Computed values

Calculations on CsCuS [Cmcm] with MACE-MPA-0 (machine-learned potential) yield a frequency of the lowest Γ-point optical mode (negative values denote imaginary frequencies) of 48.50 cm^-1.
With PBEsol, we obtain for monoclinic MgV₂O₆ [C2/m] a frequency of the lowest Γ-point optical mode (negative values denote imaginary frequencies) of 91.17 cm^-1.
Calculations on orthorhombic BaPbLu₄O₈ [Amm2] ((001)-plane biaxial strain: -1.5%) with PBEsol yield a frequency of the lowest Γ-point optical mode (negative values denote imaginary frequencies) of 27.71 cm^-1, a mean electronic dielectric constant ε∞ of 5.043 and a directionally averaged long-wavelength refractive index of 2.246.
Calculations on tetragonal TiRh₂NiB [P4/mmm] with MACE-MPA-0 (machine-learned potential) yield a frequency of the lowest Γ-point optical mode (negative values denote imaginary frequencies) of 55.71 cm^-1.
With PBEsol, we obtain for tetragonal CsAgHgSe₂ [I4̄m2] a frequency of the lowest Γ-point optical mode (negative values denote imaginary frequencies) of 22.15 cm^-1.
Calculations on tetragonal SrPd₂SiAs [I4mm] (in the unit cell of SrPd₂SiP) with HSE12 yield a frequency of the lowest Γ-point optical mode (negative values denote imaginary frequencies) of 97.74 cm^-1.
With PBEsol, we obtain for tetragonal ScFeGa₅ [P4/mmm] a frequency of the lowest Γ-point optical mode (negative values denote imaginary frequencies) of 98.17 cm^-1.
With PBEsol, we obtain for rhombohedral CdTl₄Sb₄Se [R3m] a frequency of the lowest Γ-point optical mode (negative values denote imaginary frequencies) of 17.61 cm^-1.